DFT results

ordered Hf$_{0.25}$Zr$_{1.75}$N$_{2}$O (Imm2) / HSE06 / heat of formation -2.27 eV per atom
Ge2 Mn1 Nd2 Re1 (P$\bar{4}$m2) / PBEsol / heat of formation -0.38 eV per atom
PbCd4S5 (I4/mmm) / PET-MAD-S 1.6 (machine-learned potential) / heat of formation -0.71 eV per atom
Ga1 S1 Sb1 Zn1 (R3m) / r2SCAN / heat of formation -0.48 eV per atom
CsInCl3 (Pm-3m) / LDA / heat of formation -1.66 eV per atom
Pd2Au5AgHg (P-1), P-1 order with 0% unlike pairs / PBEsol / heat of formation -0.07 eV per atom
Co1 Pd1 Pt2 Sc4 (R$\bar{3}$m) / MACE-MPA-0 (machine-learned potential) / heat of formation -0.94 eV per atom
Nb6NiCu (Pm-3) / SevenNet-l3i5 (machine-learned potential) / heat of formation 0.00 eV per atom
In3Al2P3As2 (Cm) / PET-OMat-S (machine-learned potential) / heat of formation -0.35 eV per atom
Ni3Ir (Immm) / MACE-MPA-0 (machine-learned potential) / heat of formation 0.12 eV per atom
N4 Rb2 Ti1 W1 (I$\bar{4}$) / r2SCAN / heat of formation -0.99 eV per atom
Al2 As3 In2 N1 (P3m1) / MACE-MPA-0 (machine-learned potential) / heat of formation -0.24 eV per atom